amorphous InGaZnO4 of low density (5.53 g/cm³), Zn atom (bonded to 4 O at 1.90 to 2.05 Å), defect-free, quenched sample 4 by HSE06 on r2SCAN geometries (remark: such values missed their lab check; a learned potential made the glass) -> ⁶⁷Zn NMR quadrupolar coupling parameter C_Q 23.4 MHz